DFT results

CH2F2 adsorbed on hydroxylated monoclinic ZrO2(-111), with 4.5 bridging OH per nm², coverage 0.75 per nm², intact by r2SCAN+rVV10 -> shortest bond length between an F atom of the adsorbate and an Zr atom of the surface 2.52 Å, largest adsorption-induced change in C-F bond length 0.029 Å, largest adsorption-induced change in C-H bond length -0.006 Å
cubic Al (Fm3̄m), in compression along [100], other stresses relaxed by r2SCAN -> d(Al–Al) of the most stretched bond at a compressive strain of 10% 2.942 Å, d(Al–Al) of the most stretched bond at a compressive strain of 11.2% 2.962 Å, d(Al–Al) of the most stretched bond at a compressive strain of 12% 2.977 Å, d(Al–Al) of the most stretched bond at a compressive strain of 12.5% 2.988 Å, d(Al–Al) of the most stretched bond at a compressive strain of 13% 3.000 Å, d(Al–Al) of the most stretched bond at a compressive strain of 14% 3.024 Å
the gas-phase reaction MoCl5 + HOSiH2OSiH2OH → Mo(OSiH2OSiH2OH)Cl4 + HCl, path: proton relay through the neighboring OH; second reactant: a molecular model of a pair of neighbouring silanols; surface modeled: silica by transition-state theory with Eckart tunneling on ωB97M-V//ωB97X-D3(BJ) (remark: not checked against measurements; the direct proton transfer may be lower; overstated, as the saddle lies below the reactants) -> common logarithm of the high-pressure limiting rate coefficient in cm³ molecule⁻¹ s⁻¹ at 100 °C -15.3, common logarithm of the high-pressure limiting rate coefficient in cm³ molecule⁻¹ s⁻¹ at 200 °C -15.7, common logarithm of the high-pressure limiting rate coefficient in cm³ molecule⁻¹ s⁻¹ at 300 °C -15.9, common logarithm of the high-pressure limiting rate coefficient in cm³ molecule⁻¹ s⁻¹ at 400 °C -16.1
gas-phase dissociative electron attachment e⁻ + CuCl(thf) → Cu(thf) + Cl⁻, thf: tetrahydrofuran by ωB97M-V//ωB97X-D3(BJ) (remark: not checked against measurements) -> thermochemical threshold at 0 K 1.31 eV
single O atom adsorbed on Ru(0001) by RPBE (remark: the same calculation in r2SCAN+rVV10 missed its lab check on barriers) -> E_a for hopping along the fast-diffusion direction 0.633 eV
gas-phase reaction MoO2(acac)2 → MoO2(acac) + acac, acac: acetylacetonato by a collision-limit estimate on ωB97M-V//PBE0-D3(BJ) (remark: not checked against measurements) -> log10 of the upper-bound first-order rate constant (s⁻¹) in the high-pressure limit at 200 °C -11.5, log10 of the upper-bound first-order rate constant (s⁻¹) in the high-pressure limit at 300 °C -5.8, log10 of the upper-bound first-order rate constant (s⁻¹) in the high-pressure limit at 400 °C -1.8
initially bare amorphous Al₂O₃ slab with 7.2 O/nm² removed and 2 F added in place of each, 1.11 nm² cell by r2SCAN+rVV10 (remark: a rebuilt layer, which a real surface needn't reach; from a provisional projection; one patch of a glass that a learned potential made; the slab may be too thin) -> back-bond strength as mean ICOHP before modification, Al–O bonds that stay intact at surface Al bonding to 1 added F -5.57 eV, final-state average ICOHP of the unbroken back bonds to O of surface Al atoms having 1 added F neighbors -5.97 eV
Cl-covered Si(001)-2×1, reaction GeCl2(g) + Cl* → GeCl3* (insertion in a surface bond) at a surface Ge atom next to Si, 2.36 nm² cell by transition-state theory on HSE06-D3(BJ)//r2SCAN+rVV10 with a CCSD(T) cluster correction (remark: not checked against measurements) -> log10 surface reaction rate constant (s⁻¹, from the adsorbed state, 800 °C) 7.8, log10 surface reaction rate constant (s⁻¹, from the adsorbed state, 1000 °C) 8.4
bare CoSi2(111), ending in a Si-Co-Si trilayer, Al atom (in CH3AlCl; bonded to C and Cl, and to Co and 2 Si of the surface) of reacted AlMe2Cl (split into CH3AlCl (on Co and Si) and CH3 (on Si)), coverage 0.91 per nm² by r2SCAN ΔSCF on r2SCAN+rVV10 geometries (remark: not checked against measurements; other products may be lower) -> ΔBE(Al 2p3/2) vs. Al bonded to 2 C and Cl in AlMe2Cl(g) (adsorbate-free surface work function added) -2.01 eV, initial-state part of the Al 2p3/2 shift (relative to Al bonded to 2 C and Cl in gaseous AlMe2Cl, after adding the adsorbate-free surface's work function) 1.12 eV, final-state (screening) part of the Al 2p3/2 shift (relative to Al bonded to 2 C and Cl in gaseous AlMe2Cl, after adding the adsorbate-free surface's work function) -3.13 eV
Al₀.₆₇Sc₀.₃₃N in the sodium chloride structure with Be occupying 8.33% of the cation positions and O occupying 8.33% of the anion positions, stress-free, one quasi-random Al28Sc16Be4N44O4 cell by LDA (remark: the same calculation in r2SCAN+rVV10 missed its lab check) -> E − E_wz 19.1 meV per formula unit
β-Si₃N₄(0001) covered with NH₂ (6.0 nm⁻²) and NH (6.0 nm⁻²), band of the N-H stretch of weakly hydrogen-bonded NH bonded to two Si (one mode per cell) at the reacting site after the step N-MoF5* + N2H4 → N-MoF4(NHNH2)* + HF (earlier: MoF6 binds at N-H and loses F as HF; one surface proton had also moved), 1.5 nm² cell by rev-vdW-DF2 (remark: such values missed their lab check in r2SCAN+rVV10; the product may have lower forms) -> ω_harm 3358 1/cm
antiphase boundary on (0 0 1) with displacement vector 1/2[1 0 0] in fluorite PtAl2 by r2SCAN -> excess volume per area, ΔV/A 0.04 Å, nearest-neighbour Al–Al spacing (minimum) 2.95 Å, shortest aluminum-platinum distance 2.55 Å, nearest-neighbour Pt–Pt spacing (minimum) 2.96 Å
gas-phase dissociation SiMe3(OCH2CF3) → SiMe3 + OCH2CF3 by B2GP-PLYP-D3(BJ)//ωB97X-D3(BJ) (remark: not checked against measurements) -> dissociation energy at 0 K 5.15 eV
Σ17 (530)[001] symmetric tilt grain boundary in C11b WSi2 by r2SCAN (remark: not checked against measurements) -> work of separation, W_sep 3.38 J m⁻²
the aqueous conversion of [RuOF5]⁻ (octahedral, singlet) to [RuOF5]⁻ (octahedral, triplet) by r2SCAN-D4/SMD//B3LYP-D4 with no outer waters (remark: not checked against measurements; a closed shell was kept, though an open one is lower) -> standard Gibbs free energy change at 25 °C -16.1 kJ/mol
H + InF₃ → HF + InF₂ (abstraction, gas phase) by ωB97M-V//ωB97X-D3(BJ) -> Eckart tunneling correction factor for the highest transition state at 100 °C 1, Eckart tunneling correction factor for the highest transition state at 200 °C 1, Eckart tunneling correction factor for the highest transition state at 300 °C 1, Eckart tunneling correction factor for the highest transition state at 400 °C 1
monoclinic ordered Hf₀.₅Zr₀.₅O₂ (P2₁), P-for-Hf substitution (P_Hf), an ordered alloy by r2SCAN with HSE06 band edges (remark: this method missed its lab check) -> upper limit of the stable charge-state range 1 e, minimum stable charge state -1 e
Si–N bond-breaking reaction of Si(OH)₃-NH₂ (a cluster representing silicon nitride) with HF and acetic acid in water, 3 further explicit waters, etchant at 1 mol/L, its parts already together, associative path by LC-ωPBE-D3(BJ)/SMD//B3LYP-D4 (remark: this method missed its lab check; ωB97M-V's Si-N barriers are far below those from measured etch rates) -> Gibbs free energy barrier at 25 °C (largest rise from the reactants or any preceding minimum) 19.5 kJ/mol, log10 k (Eyring, per bond, k in s⁻¹, 25 °C, 1 M preassociated etchant) 9.4
the reaction Cu(hfac)2* → Cu(CF3C(O)CC(CF3)O)(hfac)* + H* on Al-terminated θ-CuAl2(001) precovered with 3.8 C2H5 per nm², 1.83 nm² cell, hfac: hexafluoroacetylacetonate by optB88-vdW//rev-vdW-DF2 (remark: the same calculation in rev-vdW-DF2 missed its lab check on clean surfaces' barriers; the barrier may be too high, as the path starts above the reactants' lowest state; the layer rearranges into a higher form than its reference, and a lower one may exist; it binds differently on the clean surface) -> ΔΔE_TS (covered − clean, each vs. gas phase) 2.03 eV
methylated amorphous SiO2 (a model of SiOCH), with 2.8 Si-CH3 and 1.4 OH per nm², TaCl5 adsorbed on a full inhibitor layer of (dimethylamino)trimethylsilane (bound by SiMe3(NMe2) + H* → SiC3H9* + C2H7N; 0.7 per nm²), 1.45 nm² cell by r2SCAN+rVV10 (remark: not checked against measurements; one patch of a glass that a learned potential made; the slab may have a lower form) -> molecular adsorption energy (negative if bound) -0.52 eV
wurtzite AlN (P63mc), interstitial Fe, charge +2 by r2SCAN -> d_Fe–N (3 nearest N) 2.07 Å, longitudinal force constant Φ_L(Fe–N) for the 3 N atoms nearest to Fe 6.4 eV/Å², 4th to 6th shortest Fe–N interatomic distance 2.15 Å, bond-stretching force constant k between Fe and its 4th through 6th closest N atoms 3.3 eV/Å², d_Fe–Al (3 nearest Al) 2.18 Å, longitudinal force constant Φ_L(Fe–Al) for the 3 Al atoms nearest to Fe 11.1 eV/Å²
amorphous In-Ga-Zn oxide (In:Ga:Zn = 2:1:2), Ga atom (bonded to 4 O; 2.56 Å from the defect) at an O vacancy holding two H (charge +2; as one H on metal and a hydroxyl; the missing O was bonded to 3 In and 1 Ga; nearest metals Ga at 1.8 Å, In at 2.3 Å, In at 2.5 Å, In at 2.5 Å and Ga at 3.6 Å) by HSE06 on r2SCAN geometries (remark: such values missed their lab check; a learned potential made the glass) -> C_Q(⁷¹Ga) -29.0 MHz
ScBr₃ surface species on ScSi(010) with Sc and Si in the topmost layer (axis lengths c < a < b) by rev-vdW-DF2 (remark: this method missed its lab check; the program warned about an electronic state) -> adsorption energy ΔE_ads (exothermic negative) -4.05 eV, ΔE_f (vs. Sc(s), HBr(g), H₂(g)) -8.42 eV
SiH₂Br on Si-terminated NbSi₂(101̄2) by r2SCAN+rVV10//rev-vdW-DF2 (remark: the same calculation in rev-vdW-DF2 missed its lab check; some starts fell apart, so it may be short-lived) -> formation energy E_f with respect to gaseous SiH₄, HBr and H₂ -1.90 eV